compound	case	functional	remark	result
near-interfacial V_O defect with one H atom added, a-SiO$_2$ on a-InGaZnO$_4$	5.6 Å deep in a-SiO$_2$, measured from interface 2	r2SCAN	one site in one model; the passivant doesn't stay bonded at the defect; not checked against measurements	E$_{reaction}$ (passivation, H$_2$ reservoir) at E$_F$ = E$_{midgap}$ of amorphous InGaZnO$_4$, negative for exothermic 0.15 eV
oxygen dangling bond (two aluminum neighbors) with added hydrogen close to the interface of amorphous Al$_2$O$_3$ on single-layer WSe$_2$	1.3 Å deep in a-Al$_2$O$_3$, measured from interface 1	HISS	one site in one model; a lower structure may be missing; not checked against measurements	reaction energy for passivation exchanging atoms with gas-phase H$_2$, Fermi level at mid-gap of monolayer WSe$_2$, exothermic negative -1.04 eV
an Al vacancy with added 3 H near the interface of amorphous Al2O3 on amorphous InGaZnO4	1.8 Å into the amorphous Al2O3 from interface 1	HISS	one site in one model; not checked against measurements	E$_{reaction}$ (passivation, H$_2$ reservoir) at E$_F$ = E$_{midgap}$ of amorphous InGaZnO$_4$, negative for exothermic -8.46 eV
near-interface Ge dangling bond (three O neighbours) with an extra H, GeO$_2$ on Ge(110)	2.0 Å deep in a-GeO$_2$, measured from interface 2	r2SCAN	one site in one model; a lower structure may be missing; not checked against measurements	defect passivation energy with chemical potentials set by H$_2$ molecules (Fermi energy at Ge midgap, negative if exothermic) -1.07 eV
gold substituting for silicon with added hydrogen close to the interface between Si$_4$O$_5$N$_2$ and Si(001)	Si side of interface 1, d = 3.4 Å	HISS	one site in one model; not checked against measurements	defect passivation energy with chemical potentials set by H$_2$ molecules (Fermi energy at Si midgap, negative if exothermic) -0.32 eV
P_Si associated with H near the HfO$_2$/SiO$_2$/Si$_{0.75}$Ge$_{0.25}$(001) interface, Si$_{0.75}$Ge$_{0.25}$ strained to Si	2.1 Å from interface 1 into the Si$_{0.75}$Ge$_{0.25}$, whose upper (001) face abuts SiO$_2$	r2SCAN	one site in one model; includes a wider rearrangement of the stack; not checked against measurements	final-minus-initial energy of the passivation reaction, exchanging atoms with molecular H$_2$, at E$_F$ = E$_v$ + E$_g$/2 of Si$_{0.75}$Ge$_{0.25}$ -0.66 eV
aluminum substituting for silicon with added hydrogen close to the interface between SiO$_2$ and Si(001)	Si side of interface 1, d = 3.6 Å	r2SCAN	one site in one model; not checked against measurements	defect passivation energy with chemical potentials set by H$_2$ molecules (Fermi energy at Si midgap, negative if exothermic) 0.25 eV
Si vacancy with added 2 H near the interface of pseudomorphic Si0.75Ge0.25 on Si(001)	Si side of interface 1, d = 3.4 Å	HSE06	one site in one model; a nearby site is lower; a lower state of another sort isn't counted; not checked against measurements	final-minus-initial energy of the passivation reaction, exchanging atoms with molecular H$_2$, at E$_F$ = E$_v$ + E$_g$/2 of Si$_{0.75}$Ge$_{0.25}$ -1.62 eV
C on N's site with added H near the interface of Al2O3 on GaN(0001)	depth 6.1 Å in the GaN, N-polar (000$\bar{1}$) face against Al$_2$O$_3$, interface 2	HSE06	one site in one model; not checked against measurements	final-minus-initial energy of the passivation reaction, exchanging atoms with molecular H$_2$, at E$_F$ = E$_v$ + E$_g$/2 of GaN -0.29 eV
nitrogen dangling bond with two Si neighbours and one Ga neighbour plus an added H atom, near the interface of Si$_3$N$_4$ grown on the polar faces of Al$_{0.25}$Ga$_{0.75}$N	a-Si$_3$N$_4$, 1.4 Å from interface 1 on metal-polar Al$_{0.25}$Ga$_{0.75}$N(0001)	r2SCAN	one site in one model; a lower structure may be missing; not checked against measurements	final-minus-initial energy of the passivation reaction, exchanging atoms with molecular H$_2$, at E$_F$ = E$_v$ + E$_g$/2 of Al$_{0.25}$Ga$_{0.75}$N -1.24 eV
O vacancy with added 2 H near the interface of amorphous Al2O3 on SnO(001)	in the SnO, 2.7 Å away from interface 1	r2SCAN+rVV10	one site in one model; includes a wider rearrangement of the stack; a lower state of another sort isn't counted; the passivant doesn't stay bonded at the defect; not checked against measurements	final-minus-initial energy of the passivation reaction, exchanging atoms with molecular H$_2$, at E$_F$ = E$_v$ + E$_g$/2 of SnO 0.10 eV
Ga vacancy with added 2 H near the interface of pseudomorphic Al0.25Ga0.75N on GaN(0001)	4.2 Å into the Al0.25Ga0.75N from interface 1, the Ga face, (0001), of GaN against Al0.25Ga0.75N	HSE06	one site in one model; not checked against measurements	final-minus-initial energy of the passivation reaction, exchanging atoms with molecular H$_2$, at E$_F$ = E$_v$ + E$_g$/2 of GaN -5.25 eV